gaseous RhI(CO)3, name: tricarbonyliodorhodium | ωB97M-V//ωB97X-D3(BJ) | I 5p contribution to the hole orbital after ionisation without geometry relaxation: 83 % | Rh 4d contribution to the hole orbital after ionisation without geometry relaxation: 10 % | r_rms of the orbital vacated on vertical ionisation: 1.9 Å